DFT results

With r2SCAN, we obtain for a Zn atom (bonded to 4 O at 1.94 to 2.18 Å) in amorphous InGaZnO4 of low density (5.24 g/cm³) (defect-free, quenched sample 8) (remark: such values missed their lab check; a learned potential made the glass) a ⁶⁷Zn quadrupole coupling constant (C_Q) of 33.5 MHz and an EFG asymmetry parameter η of 0.20.